Crystal  Symmetry  Case  Functional  Remark  Result
CuNi₂Fe  P4/mmm  with the lattice vectors of FePd₂Cu  DFT (PBEsol)  without LO-TO splitting  maximum zone-center phonon frequency (no LO-TO splitting) 201 cm^-1
CaSr₄S₅  I4/mmm  -  DFT (PBEsol)  -  volume per atom 26 Å^3/atom
pyrite-type SiN₂  -  +1% strain applied along the [110] axis  DFT (PBEsol)  without LO-TO splitting  maximum zone-center phonon frequency (no LO-TO splitting) 1019 cm^-1
Cd₂BaRb₂O₄  C2/m  -  HSE06 hybrid DFT  -  average Rb-site bond length (5 nearest neighbors) 2.959 Å
Hg₃TeS₂  C2  -  PET-OMat-S (machine-learned potential)  -  enthalpy of formation -0.1 eV atom⁻¹
Y₄As₃N  Pm3̄m  -  DFT (PBEsol)  -  volume per atom 22 Å^3/atom
Al₄GaPAs₄  Imm2  -  rMS-RPBEl  -  volume per atom 23 Å^3/atom
SnHgYb  P6₃mc  (0001) biaxial strain, ε = -1%  r2SCAN meta-GGA  -  strain perpendicular to the (0001) plane 0.871 %
Pb2SnS3  Immm  -  AM05  -  enthalpy of formation -0.5 eV atom⁻¹
Al₂Co₃Sr  P6/mmm  -  HSE06 hybrid DFT  -  mean density of states in a window of roughly ±0.4 eV centred on EF 0.306 states/eV per atom; electron spin polarization in an energy window around EF 50.87 %; maximum local spin moment 1.866 μ_B
NbTaSrBa₃S₉  P3m1  -  HSEsol  -  calculated band-gap energy 1.2 eV
AlCaF₆  Fm3̄m  +0.75% strain applied along the [111] axis  r2SCAN meta-GGA  -  volume per atom 16 Å^3/atom
AuPS2  Cm  +2.4% uniaxial strain along [001]  r²SCAN+D4  -  calculated band-gap energy 0.6 eV
Al₂B₃N₅  I4̄m2  at 4 GPa  HSE06 hybrid DFT  -  calculated band-gap energy 3.7 eV
TlHSe  I4mm  -  vdW-DF2  without LO-TO splitting  maximum zone-center phonon frequency (no LO-TO splitting) 2164 cm^-1
TaHfBa₂O₆  Fm3̄m  -  DFT (PBEsol)  -  enthalpy of formation -3.3 eV atom⁻¹